| crystal | system | theory | remark | result |
|---|---|---|---|---|
| bare Cu2O (111) substrate | surface Cu atom (bonded to O, and to C of the adsorbate; 0.5 Å below the adsorbate-free surface's top heavy atom) beside intact adsorbed hexafluoroacetylacetone (enol), coverage 0.81 per nm² | r2SCAN ΔSCF on r2SCAN+rVV10 geometries | its lab check passed, but had no case like this; another termination may be more stable; the surface is metastable, as it has a lower form; includes a rearrangement of the slab; its calibration, in a metal, may not carry over; at best metastable, as a reacted form is lower; less sure for a transition metal in a compound | core-level Cu 2p3/2 binding energy (from the vacuum level of the adsorbate-free surface, calibrated to one measured line) 937.85 eV |
| clean (100) surface of copper | surface Cu atom (bonded to 8 Cu, and to Cl of the adsorbate; 0.1 Å above the adsorbate-free surface's top heavy atom; one of 3 alike) beside reacted HCl (split into Cl (on Cu) and H (on Cu)), coverage 0.99 per nm² | RPBE ΔSCF on r2SCAN+rVV10 geometries | other products may be lower | core-level Cu 2p3/2 binding energy (from the Fermi level, calibrated to one measured line) 932.49 eV; core-level Cu 2p3/2 binding-energy shift (relative to the substrate's own line) -0.32 eV |